Computed values

We ran PET-OMat-S (machine-learned potential) on a Zn atom occupying a Sn lattice site (Zn_Sn) (site 3 of 3) in BiSn₅Mg₆ (C2/m, monoclinic) (1 in 10) and found that its substitution energy is 0.18 eV.
When a Se atom occupying an O lattice site (Se_O) (site 4 of 10) in Ta₆BaO₁₆ (Amm2, orthorhombic) (1 in 32) is calculated with DD-PBE0, the calculated widest gap near the Fermi level is 3.200 eV and the calculated gap between filled and empty levels is 3.200 eV.
We ran DFT (PBEsol) on Sn₆SiO₈ (F4̄3m, cubic) and found that its elastic constant C44 is 27.74 GPa and its Poisson's ratio (Hill average) is 0.285.
When Ti₃S₅Te (P31m, trigonal) is calculated with PET-OMat-S (machine-learned potential) (remark: doubtful: it includes the strain energy of another functional's geometry), the formation energy is -1.19 eV/atom.